Simulation summary

HSE06 run on Cd2HgZn3S6 (space group Pm), neutral Hg-on-Cd antisite (site 2 of 2), 24-atom cell, from the pure elements finished: formation energy = 1.07 eV
MS0 run on InAl9Sb10 (space group P1, no. 1), V(Al)^{0} (site 3 of 9), 40-atom supercell, elemental reference states (remark: doubtful: it includes the strain energy of another functional's geometry) finished: formation energy = 3.16 eV